Computed values

LDA run on Pt2Rh3Au4 (Fmm2) finished: net spin moment = 0.18 μ_B/atom
LDA run on InRh2NiC (P4/mmm) finished: electronic DOS in a window of about ±0.2 eV centered on the Fermi energy = 0.640 states/eV per atom
LDA (VWN) run on SrTiF6 (R-3) finished: calculated lowest direct band-gap energy E_dir = 4.917 eV
r2SCAN+rVV10 run on CuSiO3 (Pmma), +1% biaxial strain in the (001) plane (remark: not the ground state) finished: highest spin magnetic moment among all atomic sites = 0.697 μ_B